| Crystal | Case | Functional | Remark | Result |
|---|---|---|---|---|
| substitutional Ta on the Zr site in amorphous Zr41Si11N48 | averaged over sites | RPBE on r2SCAN geometries | not checked against measurements; a learned potential made the glass; the electronic state varies in some hops; sites were chosen for an easy hop of the host's atom | barrier to jump into a neighbouring Zr vacancy 2.09 eV; vacancy-assisted diffusion activation energy measured from the Zr self-diffusion value (difference of migration barriers, less the binding to the vacancy) 0.24 eV |
| substitutional Ti on the Zr site in amorphous Cu50Zr50 | averaged over sites | RPBE on r2SCAN geometries | not checked against measurements; a learned potential made the glass; the electronic state varies in some hops; only 1 site gave a value; sites were chosen for an easy hop of the host's atom | barrier to jump into a neighbouring Zr vacancy 0.46 eV |
| substitutional Pt on the Zr site in amorphous ZrB2 | averaged over sites | DFT-r2SCAN | not checked against measurements; a learned potential made the glass; some hops end in hardly any well; sites were chosen for an easy hop of the host's atom | barrier to jump into a neighbouring Zr vacancy 1.14 eV |
| substitutional Ge on the Zr site in amorphous ZrB2 | averaged over sites | PBEsol on r2SCAN geometries | not checked against measurements; a learned potential made the glass; some hops end in hardly any well; sites were chosen for an easy hop of the host's atom | barrier to jump into a neighbouring Zr vacancy 0.49 eV |